A surface Mg atom (bonded to 5 O, and to F of the adsorbate; level with the adsorbate-free surface's top heavy atom) beside intact adsorbed XeF2 on clean MgO(100) (coverage 0.71 per nm²) was studied in HSE06 ΔSCF on r²SCAN+rVV10 geometries (remark: its lab check passed, but had no case like this; its calibration, in a metal, may not carry over; at best metastable, as a reacted form is lower), where its core-level Mg 2p3/2 binding energy (from the vacuum level of the adsorbate-free surface, calibrated to one measured line) equals 53.75 eV.